DFT results

formula	case	method	magnetic moment within the Cl's atomic spheres (at 8.8 fs) [μB]	magnetic moment within the Cl's atomic spheres (at 19.3 fs) [μB]	magnetic moment within the Cl's atomic spheres (at 28.3 fs) [μB]	magnetic moment within the Cl's atomic spheres (at 38.8 fs) [μB]	magnetic moment within the Cl's atomic spheres (at 50.8 fs) [μB]
aminated monoclinic HfO2(001), with 3.8 bridging NH2 and 3.8 bridging OH per nm², then modified (added HCl: 0.9 per nm²)	recoil ejection of Cl from the surface, kick along the outward normal to the Cl atom, which has 1 Cl-Hf bond to the surface and lies 0.25 Å below the highest atom, 1.06 nm² cell at 0 K, one trajectory after a recoil of 6.103 eV	r2SCAN molecular dynamics	0.00	0.00	0.00	0.00	0.00